{"compound": "beta-Ge3N4", "space_group": "P63/m", "method": "DFT (PBEsol)", "computed band gap [eV]": 2.1}